{"formula": "HgInBr", "sg": "F-43m", "xc": "GGA-PBEsol", "ν_VRH": 0.464}
{"formula": "CdHe₂HfF₆", "sg": "Fm-3m, No. 225", "xc": "HSE", "ν_VRH": 0.348}
{"formula": "WIr₇", "sg": "Fm-3m, No. 225", "xc": "HSE", "ν_VRH": 0.223, "longitudinal wave speed cL in a polycrystal [km s⁻¹]": 5.802, "polycrystalline transverse sound velocity [km s⁻¹]": 3.465, "Debye temperature from elastic wave velocities [K]": 472.2}
{"formula": "W₃Cr", "sg": "Fm-3m, No. 225", "xc": "HSE", "ν_VRH": 0.279, "longitudinal wave speed cL in a polycrystal [km s⁻¹]": 5.572, "polycrystalline transverse sound velocity [km s⁻¹]": 3.087, "Debye temperature from elastic wave velocities [K]": 417.1}